DFT results

amorphous HfO2 on monolayer MoS2, model's 31 S atoms bonded to three Mo in the monolayer MoS2 in a stack / PBEsol on HSE06+D3(BJ) geometries (remark: atoms' shifts narrowly missed their lab check; one small model of the interface) / mean initial-state S 2p binding-energy shift (relative to the mean line inside the monolayer MoS2): 0.00 eV / lowest initial-state S 2p binding-energy shift (relative to the mean line inside the monolayer MoS2): -0.09 eV / highest initial-state S 2p binding-energy shift (relative to the mean line inside the monolayer MoS2): 0.13 eV